Computed values

PBEsol predicts that Cd₂InVAs₄ (I4̄, No. 82) (+1.5% biaxial strain in the (001) plane, other dimensions held) has a density of states within about 0.2 eV of the Fermi level of 0.201 states/eV per atom, an energy relative to the unstrained cell of 4.557 meV/atom and a mean in-plane stress, positive in tension of 1.821 GPa. SCAN predicts that Mg2NiAg (Fm-3m) has a calculated band gap of 0.00 eV. r²SCAN+D3(BJ) predicts that C₁₀H₁₀Cl₄N₂Pt (C2/m, No. 12) (at 6 GPa) has a hole mass (harmonic mean over directions) of 3.085 m_e. PBEsol predicts that Rb₂Sc₂Sb₂S (I4/mmm, No. 139) has an energy of formation of -1.07 eV per atom.